{"formula": "Al2AsGa4P4Sb", "sg": "Cmmm, No. 65", "xc": "DFT-LDA", "density of states N(E) averaged over approximately EF ± 0.4 eV [states/eV per atom]": 0.456}